r2SCAN with HSE06 band edges predicts that Co incorporated on the B sublattice (CoB) in Al<sub>7</sub>BN<sub>8</sub> [Cm] (an ordered alloy, with the pure elements as reservoirs) (remark: not checked against measurements) has an E<sub>form</sub> (E<sub>F</sub> at midgap) of 1.21 eV and a thermodynamically stable charge state at E<sub>F</sub> = E<sub>VBM</sub> + E<sub>g</sub>/2 of -1 e.
rev-vdW-DF2 with HSE06 band edges gives C incorporated on the Mg sublattice (CMg) in ordered Mg<sub>0.125</sub>Zn<sub>0.875</sub>Se [F-43m] (an ordered alloy, with the pure elements as reservoirs) (remark: not checked against measurements) an E<sub>form</sub> (E<sub>F</sub> at midgap) of 7.07 eV and a thermodynamically stable charge state at E<sub>F</sub> = E<sub>VBM</sub> + E<sub>g</sub>/2 of 0.00 e.